Computed values

According to hybrid DFT (HSE06), Be4 Po1 Se3 (Pmn21, No. 31) has a theoretical smallest valence-to-conduction band separation at the same k-point of 1.95 eV and a theoretical SOC-corrected band gap of 1.69 eV.

At the r²SCAN+rVV10 level, Cl4 Ga4 Hg1 S16 Zn11 (P-4, No. 81) shows a magnetic moment of 0.0 μ_B/atom.

According to hybrid DFT (HSE06), CaSn3Te4 (I-43m) has a theoretical smallest valence-to-conduction band separation at the same k-point of 1.13 eV and a theoretical SOC-corrected band gap of 0.99 eV.

At the the study of doping limits (r²SCAN+rVV10, against HSE06's band edges) level, Bi2GeTe4 (R-3m) shows an n-type Fermi-level limit below E_C of 0.59 eV, a lowest Fermi level attainable by p-type doping, referenced to the VBM of 0.39 eV and a larger of the doping-limit offsets E_C − E_lim(n) and E_lim(p) − E_V of 0.59 eV.

According to DFT (r2SCAN), Al2 Ge2 Sr1 Te3 Y2 (R3m, No. 160) has an E_form of -1.1 eV atom⁻¹.

At the DFT (r2SCAN) level, Mg3BeGa5 (P-62m) shows a mass density of 4.68 g/cm³, a cohesive energy of 2.65 eV atom⁻¹ and a total DOS at the Fermi energy of 0.243 per eV per atom.

According to r²SCAN+rVV10, K2Hf3Pd9As3P4 (P21/m) has a magnetic moment of 0.0 μ_B/atom.

At the DFT (r2SCAN) level, Ni30 Os1 Si9 (C2/m, No. 12) shows an E_form of -0.4 eV atom⁻¹.

According to DFT (r2SCAN), Hf2 Pd7 Pt6 (P63/mcm, No. 193) has an average volume per atom of 16 Å³ per atom.

According to DFT (r2SCAN), a (11-2)-oriented surface of N6 Ta1 Th2 V1 (P21/c, No. 14) has a surface energy γ of 1.3 J/m^2.

At the DFT (r2SCAN) level, Y2ZnSe4 (P63mc) shows a mass density of 4.89 g/cm³, an energy relative to competing phases of 39 meV per atom and a cohesive energy of 4.61 eV atom⁻¹.

At the DFT (r2SCAN) level, ordered Sn0.875Ge1.125O3 (R3, No. 146) shows a B_0 of 37 GPa.

According to r²SCAN+U, Be1 Ca3 O32 V12 (P1, No. 1) has a shear elastic modulus of 35 GPa and an elastic modulus of 88 GPa.

According to HSE06 with spin-orbit coupling, Cu3 La3 Sb4 (I-43d, No. 220) has a minimum direct gap minus fundamental gap from HSE06 with spin-orbit coupling of 0.06 eV and an E_g(HSE06) − E_g(HSE06+SOC) of 0.14 eV.

According to DFT (r2SCAN), F1 O5 Rb1 Ta2 (I-4m2, No. 119) has an E_form of -3.1 eV atom⁻¹.

At the DFT (r2SCAN) level, Co2BeSi (Fm-3m) shows a mass density of 6.85 g/cm³, an energy relative to competing phases of -53 meV per atom, a cohesive energy of 4.98 eV atom⁻¹ and a total DOS at the Fermi energy of 0.28 per eV per atom.

At the HSE06+D3 level, Pb2CdW6S14Cl14 (R-3) shows a theoretical band gap of 2.5 eV.

At the DFT (r2SCAN) level, neutral Va_Cu in Ag1 Cu2 Hf3 (P4/nmm, No. 129) (Cu-rich) shows an E_f of 1.3 eV.

According to r²SCAN+rVV10, In1 O14 P2 Sb3 (C2/m, No. 12) has a B_0 of 80 GPa.

At the DFT (r2SCAN) level, Hf1 O6 Zr2 (Pbca, No. 61) shows an E_form of -3.8 eV atom⁻¹.

At the hybrid DFT (HSE06) level, Ca1 Mg1 O6 Pb2 (R-3, No. 148) shows a theoretical band gap of 2.6 eV.

According to hybrid DFT (HSE06), Be2 O7 V2 (P-1, No. 2) has a theoretical smallest valence-to-conduction band separation at the same k-point of 3.39 eV.

According to DFT (r2SCAN), Sc6Hf4C8Bi (P2/m) (temperature: 900, phases: crystal) has an AIMD crystal volume at 900 K of 15.84 Å³ per atom.

According to DFT (r2SCAN), neutral Va_N in B5 C2 N3 Na2 (C2/c, No. 15) (N-rich) has an E_f of 6.7 eV.

According to DFT-PBEsol, a (301)-oriented surface of Bi2 La4 Ni1 (I-42d, No. 122) (no spin) has a surface energy γ of 0.8 J/m^2.

At the r²SCAN+rVV10 level, a (10-1)-oriented surface of Cd1 Mg11 O24 Zn12 (Pm, No. 6) shows a depth of the conduction band minimum below the vacuum level in semilocal DFT of 4.17 eV and an ionisation potential from a semi-local functional of 6.53 eV.

At the DFT (r2SCAN) level, Ge1 K1 Na1 O5 Ti1 (P4/nmm, No. 129) shows a shear elastic modulus of 44 GPa and an elastic modulus of 114 GPa.

At the r²SCAN+rVV10 level, Pb2 Ra1 Se2 Te1 (P-3m1, No. 164) shows a mass density of 7.53 g/cm³, an energy relative to competing phases of 26 meV per atom and a cohesive energy of 3.74 eV atom⁻¹.

At the r²SCAN+rVV10 level, Al2 Se4 Ta1 (P-3m1, No. 164) shows a theoretical band gap of 0.0 eV.

According to DFT (r2SCAN), Hf4 N15 Ti10 (P4/n, No. 85) has a theoretical band gap of 0.0 eV.

At the DFT (r2SCAN) level, Mn6 Sc1 Sn6 (P6/mmm, No. 191) shows a mass density of 7.41 g/cm³ and a total DOS at the Fermi energy of 0.545 per eV per atom.

According to HSE06+D3, Bi2 In4 S9 (P21/m, No. 11) has a theoretical smallest valence-to-conduction band separation at the same k-point of 2.62 eV, a theoretical SOC-corrected band gap of 2.24 eV, a mass density of 5.76 g/cm³ and an energy relative to competing phases of 0 meV per atom.